{"compound": "Be2InN2Cl", "space_group": "P-6m2", "method": "MS2", "average electron effective mass [mₑ]": 0.29}
{"compound": "CuPt-ordered Ga2PAs", "method": "PBE", "formation energy from the elements [eV atom⁻¹]": -0.38}
{"compound": "Mn3Pt", "space_group": "P6_3/mmc", "system": "ε = +4.5% along [1-100], all other strain components zero", "method": "revPBE", "DOS at the Fermi level [states/eV per atom]": 0.501}
{"compound": "K2BaMgP2O8", "space_group": "P-3m1", "method": "HSE06@PBE", "calculated minimum vertical band gap [eV]": 7.488}
{"compound": "PdNiCo2Sn4", "space_group": "P-3m1", "method": "r2SCAN", "electronic DOS in a window of about ±0.2 eV centered on the Fermi energy [states/eV per atom]": 0.551}
{"compound": "Zr2BiAs3S12", "space_group": "Pm", "method": "r2SCAN+rVV10", "mh* (harmonic average over directions) [mₑ]": 1.499}
{"compound": "MoRu2Al", "space_group": "Fm-3m", "method": "MACE-MPA-0 (machine-learned potential)", "VRH shear modulus G [GPa]": 72.44, "VRH Young's modulus [GPa]": 199.6, "elastic modulus C11 [GPa]": 314.7, "elastic modulus C12 [GPa]": 250.0, "elastic modulus C44 [GPa]": 123.2, "polycrystalline Poisson's ratio ν (Hill average)": 0.378}
{"compound": "europium telluride", "space_group": "Fm-3m", "experiment": "bulk modulus = 40 GPa", "method": "PET-OMat-S (machine-learned potential)", "bulk elastic modulus [GPa]": 35}